r2SCAN gives Cl-segregated W(001)/TiN(001) coincidence interface (A = 0.80 nm² per solute, coincidence lattice of 8:9 surface meshes, azimuthal rotation 45°, TiN strained by -0.2% and -0.2%) (remark: not checked against measurements; an idealized interface, with no sites tried inside the TiN; a lower, rearranged form isn't counted) a free-surface segregation energy from a substitutional site in bulk W (negative if bound) (solute on the W fracture surface) of -7.98 eV.